First-principles data

When Co₁₀Ga₃La (space group Fmm2) is calculated with r²SCAN, the magnetic moment is 1.09 μB/atom.
We ran r²SCAN on CHf₂ (space group Fd3̄m) (non-spin-polarized) and found that its modulus of rigidity is 79.1 GPa and its modulus of elasticity in tension is 202 GPa.
We ran r2SCAN+rVV10 on Dy₃NSe₃ (space group Pnma) and found that its volume per atom is 22.8 A^3/atom.
When In2S5 (space group C2/m) is calculated with r2SCAN+rVV10, the E_f is -0.36 eV/atom.
When BaBe₂O₄Zn (space group P6̄2c) is calculated with HSE, the calculated Eg^dir is 4.37 eV.
When AlHSiSr (space group P3m1) is calculated with r²SCAN, the magnetic moment is 0.00 μB/atom.
We ran r²SCAN on a helium interstitial in IrPZr (space group Pnma) and found that its E_bind (single He interstitial) is -3.86 eV, its effective volume of one added helium atom is 6.7 Å^3 and its change in total magnetic moment of the cell on adding one He atom is 0.00 μ_B.
When wurtzite-derived orthorhombic N₂SnZn (space group Pna2₁) is calculated with derived from HSE06, and from the study of doping limits (r2SCAN, against HSE06's band edges), the separation of the n-type and p-type Fermi-level pinning energies is 1.49 eV.